Computed values

intermetallic Co3Al4 in C2/m, (001) slab, 9.0 Å thin film by GGA-PBE -> workfunction 3.96 eV
TiTaN2 (titanium tantalum nitride) in P-3m1, (10-10) slab, 7.6 Å thin film by r²SCAN+SOC -> workfunction 4.13 eV
HfZrSe2Te2 in P2/m, sheet, 4-layer by r²SCAN+D3(BJ)-ATM+SOC -> workfunction 5.01 eV
BaPSe3 in P2_1/c, (010) slab, 4.1 Å thin film by GGA-PBE -> workfunction 4.32 eV
ReGe2 (rhenium germanide) in C2/m, (100) slab, 16.0 Å thin film by GGA-PBEsol -> workfunction 4.71 eV
FeCo3 in Pmmm, (110) surface, 6.0 Å film by GGA-PBE -> workfunction 3.79 eV
WGe2 (tungsten germanide) in I4/mmm, (001) slab, 16.4 Å thin film by WC -> workfunction 4.55 eV
Te in Cmmm, (100) slab, 6.8 Å thin film by GGA-PBEsol (remark: doubtful) -> workfunction 4.74 eV [experiment: Te (hexagonal, P3121): work function = 4.95 eV]
TiPtSi (titanium platinum silicide) in F-43m, (110) slab, 6.3 Å thin film by revPBE -> workfunction 4.00 eV
C49 HfSi2 in Cmcm, (001) slab, 7.3 Å thin film by GGA-PBEsol -> workfunction 4.35 eV [experiment: HfSi2 (Cmcm): work function = 4.51 eV (298 K)]
NiAs-type CrTe in P6_3/mmc, (10-10) slab, 7.2 Å thin film by GGA-PBE -> workfunction 4.47 eV
Nb2CS2, sheet by PBEsol+SOC -> workfunction 5.60 eV
PdNiSi2 (palladium nickel silicide) in Pmn2_1, (100) slab, 5.1 Å thin film by GGA-PBE -> workfunction 4.50 eV
TaWC in P3m1, (11-20) surface, 7.7 Å film by GGA-PBE -> workfunction 3.56 eV
dhcp Al, (0001) slab, 11.8 Å thin film by GGA-PBEsol -> workfunction 4.12 eV [experiment: Al (Fm-3m): work function = 4.08 eV (approximate, electrode metal)]
intermetallic ZrIr3, (111) film, ~9 Å thick by GGA-PBEsol -> workfunction 4.85 eV
W3Ge2Si4 in C2/m, (100) surface, 8.0 Å film by GGA-PBE -> workfunction 4.53 eV
C40 VSi2 in P6222, (0001) surface, 6.3 Å film by r²SCAN (remark: doubtful) -> workfunction 4.07 eV [experiment: VSi2 (P6222): work function = 3.2 eV (298 K)]
PbSiGe2 in R3m, (11-20) slab, 12.7 Å thin film by r²SCAN+SOC -> workfunction 4.65 eV
WMoGeSi3 in Amm2, (010) surface, 6.8 Å film by GGA-PBEsol -> workfunction 4.37 eV
TiWC (titanium tungsten carbide) in P3m1, (11-20) slab, 7.5 Å thin film by LDA -> workfunction 3.44 eV
TaN (tantalum nitride), (11-20) film, ~9 Å thick by GGA-PBEsol -> workfunction 4.49 eV
Li2GaPTe in P4/mmm, (110) slab, 10.2 Å thin film by GGA-PBEsol -> workfunction 4.60 eV
Ti2CN in R-3m, (11-20) slab, 9.0 Å thin film by LDA -> workfunction 3.74 eV